Simulation summary

| compound | system | theory | remark | result |
|---|---|---|---|---|
| amorphous multicomponent oxide with In, Ga and Zn cations in a mole ratio of 1:1:2 | Zn atom (with a share of the trapped electrons; neighbours O at 1.95, 2.03 and 2.03 Å; nearest metal Zn at 2.40 Å; 1.72 Å from the defect) at an O vacancy (charge 0; the missing O was bonded to 1 In, 1 Ga and 2 Zn; nearest metals Zn at 1.6 Å, Zn at 1.7 Å, In at 2.1 Å, Ga at 2.9 Å and Ga at 3.7 Å) | LAK on r²SCAN geometries | such values missed their lab check; a learned potential made the glass; includes a lasting rearrangement of the glass | ⁶⁷Zn quadrupolar coupling constant C_Q -9.2 MHz; η (EFG) 0.66 |
| a-SiO2 slab with 4.1 surface OH per nm² | ZrCl4 adsorbed on a full inhibitor layer of (dimethylamino)trimethylsilane (bound by SiMe3(NMe2) + H* → SiC3H9* + C2H7N; 2.8 per nm²), less one molecule per cell,, A = 1.45 nm² per cell | transition-state theory on r²SCAN+rVV10 | not checked against measurements; one patch of a glass that a learned potential made; the slab has a lower form; with estimated vibrations | activation energy of non-dissociative desorption at 250 °C (Arrhenius) 0.95 eV; log10(A_des / s⁻¹) for molecular desorption at 250 °C 17.4; decadic logarithm of the molecular desorption rate constant in s⁻¹ at 150 °C 6.1; decadic logarithm of the molecular desorption rate constant in s⁻¹ at 250 °C 8.3; decadic logarithm of the molecular desorption rate constant in s⁻¹ at 350 °C 9.7 |